{"compound": "triclinic ordered Ag2Cd0.5Hg0.5SnS2Se2", "space_group": "#1", "system": "P = 2 GPa", "method": "PBEsol", "remark": "doubtful: the gap is so narrow that the bands may be crossed or inverted", "calculated smallest valence-to-conduction band gap at the same k-point [eV]": 0.091}
{"compound": "cubic KYbBr3", "space_group": "#221", "system": "biaxially strained by +1.5% in the (111) plane, cell otherwise fixed", "method": "HSE06", "remark": "4f levels left out", "calculated smallest valence-to-conduction band gap at the same k-point [eV]": 5.279, "harmonic mean of the directional hole effective masses [mₑ]": 1.387, "strain energy [meV per atom]": 2.397, "average in-plane normal stress (+ tensile, − compressive) [GPa]": 0.701}
{"compound": "monoclinic CoCl3", "space_group": "#12", "method": "RS-DDH", "calculated smallest valence-to-conduction band gap at the same k-point [eV]": 3.203}
{"compound": "triclinic C10H12P2O8S2", "space_group": "#2", "method": "LDA", "calculated smallest valence-to-conduction band gap at the same k-point [eV]": 2.905}